Simulation summary

formula  system  theory  remark  result
amorphous In-Zn oxide (In:Zn = 1:1)  O atom (bonded to 3 In; to 4 In without the defect; 1.87 Å from the defect) at an O vacancy (charge +2; the missing O was bonded to 4 In; nearest metals In at 1.8 Å, In at 2.3 Å, In at 2.7 Å, In at 2.7 Å and In at 3.4 Å)  LAK on r2SCAN geometries  such values missed their lab check; a learned potential made the glass; the structure isn't a minimum in HSE06; includes a lasting rearrangement of the glass  NQCC C_Q for ¹⁷O 3.39 MHz
amorphous InGaZnO4 (cooled at 270 K/ps)  O atom (neighbours Ga at 1.83 Å (which has 4 O), Zn at 2.07 Å (4 O), Zn at 2.07 Å (3 O), In at 2.14 Å (6 O); 3.06 Å from the defect) at an O vacancy (charge +2; the missing O was bonded to 1 In, 1 Ga and 1 Zn; nearest metals Zn at 2.1 Å, In at 2.5 Å, Ga at 3.0 Å, Ga at 3.1 Å and Ga at 3.5 Å)  LAK on r2SCAN geometries  such values missed their lab check; a learned potential made the glass; the sign means little, as η is near 1  NQCC C_Q for ¹⁷O 2.40 MHz; EFG asymmetry parameter η 0.89
amorphous In-Ga-Zn-O (In:Ga:Zn = 3:1:2)  O atom (bonded to 1 In, 1 Ga and 2 Zn at 1.89 to 2.34 Å), no defects, quench #7  HSE06 on r2SCAN geometries  such values missed their lab check; a learned potential made the glass; the sign means little, as η is near 1  NQCC C_Q for ¹⁷O -2.20 MHz
amorphous In-Ga-Zn-O (In:Ga:Zn = 1:3:6)  O atom (bonded to 2 Ga and 2 Zn; 2.59 Å from the defect) at an O vacancy holding one H (charge -1; as H on metal; the missing O was bonded to 2 Ga and 2 Zn; nearest metals Ga at 1.3 Å, Zn at 1.8 Å, Zn at 2.0 Å, Zn at 3.1 Å and Ga at 3.6 Å)  r2SCAN  such values missed their lab check; a learned potential made the glass; metals trap two of the electrons, and in HSE06 such forms are almost never as stable as charge +1; includes a lasting rearrangement of the glass  NQCC C_Q for ¹⁷O 4.16 MHz; EFG asymmetry parameter η 0.47
amorphous In-Ga-Zn-O (In:Ga:Zn = 2:1:3)  O atom (bonded to 2 In, 1 Ga and 1 Zn; to 1 In, 1 Ga and 1 Zn without the defect; 2.69 Å from the defect) at an O vacancy (charge +2; the missing O was bonded to 2 In, 1 Ga and 1 Zn; nearest metals In at 2.2 Å, Ga at 2.3 Å, In at 2.3 Å, Zn at 2.9 Å and Zn at 3.4 Å)  HSE06 on r2SCAN geometries  such values missed their lab check; a learned potential made the glass; includes a lasting rearrangement of the glass  NQCC C_Q for ¹⁷O 1.64 MHz
amorphous In-Zn oxide (In:Zn = 5:1)  O atom (bonded to 2 In and 2 Zn; 2.98 Å from the defect) at an O vacancy holding one H (charge +1; as H on metal; the missing O was bonded to 4 In; nearest metals In at 2.0 Å, In at 2.2 Å, In at 2.8 Å, In at 3.0 Å and In at 3.6 Å)  LAK on r2SCAN geometries  such values missed their lab check; a learned potential made the glass  NQCC C_Q for ¹⁷O 1.96 MHz
In-Ga-O in the amorphous phase (In:Ga at. ratio 1:1)  O atom (bonded to 1 In and 3 Ga; 3.07 Å from the defect) at an O vacancy holding one H (charge +1; as H on metal; the missing O was bonded to 3 In and 1 Ga; nearest metals Ga at 1.8 Å, In at 2.3 Å, In at 2.4 Å, Ga at 3.2 Å and In at 3.3 Å)  HSE06 on r2SCAN geometries  such values missed their lab check; a learned potential made the glass; the sign means little, as η is near 1  NQCC C_Q for ¹⁷O -3.03 MHz
In-Ga-O in the amorphous phase (In:Ga at. ratio 3:1)  O atom (bonded to 3 In; 3.22 Å from the defect) at interstitial H (charge -1; as a hydroxyl; nearest metals In at 2.4 Å, In at 2.5 Å, In at 2.6 Å, Ga at 2.9 Å and In at 2.9 Å)  r2SCAN  such values missed their lab check; a learned potential made the glass; it may ionize in a larger cell; metals trap two of the electrons, and in HSE06 such forms are almost never as stable as charge +1  NQCC C_Q for ¹⁷O 5.01 MHz; EFG asymmetry parameter η 0.62